With r²SCAN+rVV10, we obtain for Na3Mg2UTe6 in C2/m an electron mass (along b) of 3.5 m_e, an electron mass (at 6° from a) of 5.0 m_e and an electron mass (at 6° from the normal to the ab plane) of 6.8 m_e.
Calculations on Ag1 Bi1 Ca1 F6 in P4₂nm, No. 102 with DFT (r2SCAN) yield an electron mass (in the ab plane) of 1.7 m_e and an electron mass (along c) of 8.5 m_e.
Calculations on C₁₄H₁₃NO₄ in Pc, No. 7 with r²SCAN+rVV10 yield an electron mass (at 14° from the normal to the bc plane) of 4.5 m_e and an electron mass (at 14° from c) of 16 m_e.
With r²SCAN+rVV10, we obtain for Ac2 Pu1 Rb3 Te6 in C2/m, No. 12 an electron mass (along b) of 10 m_e and an electron mass (at 7° from the normal to the bc plane) of 31 m_e.
With DFT (r2SCAN), we obtain for sodium hydrogen difluoride (NaHF₂) in I4/mcm, No. 140 an electron mass (in the ab plane) of 0.58 m_e and an electron mass (along c) of 0.56 m_e.
With r²SCAN+U, we obtain for Mn1 O24 P6 Sb2 Ti3 in P1, No. 1 an electron mass (at 3° from [011]) of 22 m_e.
Calculations on AgCm₂Cl₈ in C2/m, No. 12 with r²SCAN+rVV10 yield an electron mass (along b) of 3.0 m_e and an electron mass (at 4° from c) of 9.1 m_e.
Calculations on lithium barium phosphate (LiBaPO₄) in P6₃, No. 173 with DFT (r2SCAN) yield an electron mass (in the ab plane) of 0.55 m_e and an electron mass (along c) of 0.68 m_e.
Calculations on sekaninaite (Fe₂Al₄Si₅O₁₈) with r²SCAN+U yield an electron mass (along a) of 16 m_e, an electron mass (along c) of 19 m_e and an electron mass (along b) of 42 m_e.
With DFT (r2SCAN), we obtain for In(SeO3)(OH) in P-1 an electron mass (at 21° from the normal to the bc plane) of 1.0 m_e, an electron mass (at 14° from the normal to the ac plane) of 1.3 m_e and an electron mass (at 13° from c) of 4.5 m_e.
With DFT (r2SCAN), we obtain for Cd1 Np2 O9 Tl3 in P-3m1, No. 164 an electron mass (in the ab plane) of 20 m_e and an electron mass (along c) of 16 m_e.
With DFT (r2SCAN), we obtain for Ba1 P2 S8 Te1 in R-3, No. 148 an electron mass (in the ab plane) of 0.88 m_e and an electron mass (along c) of 2.4 m_e.
With DFT (r2SCAN), we obtain for O4 Pb2 Ti1 in Pnma, No. 62 an electron mass (along a) of 0.69 m_e, an electron mass (along c) of 0.85 m_e and an electron mass (along b) of 1.3 m_e.
With r²SCAN+rVV10, we obtain for Rb3Tl2I5 in C2/m an electron mass (along b) of 0.31 m_e, an electron mass (at 2° from a) of 1.0 m_e and an electron mass (at 2° from the normal to the ab plane) of 29 m_e.
Calculations on Ac2 O8 Os1 Tl1 in P-1, No. 2 with DFT (r2SCAN) yield an electron mass (at 3° from a) of 1.2 m_e, an electron mass (at 5° from the normal to the ac plane) of 3.4 m_e and an electron mass (at 4° from the normal to the ab plane) of 17 m_e.
Calculations on Magnéli phase Ti₉O₁₇ with r²SCAN+U yield an electron mass (at 3° from b) of 1.3 m_e, an electron mass (at 4° from the normal to the bc plane) of 4.0 m_e and an electron mass (normal to the ab plane) of 39 m_e.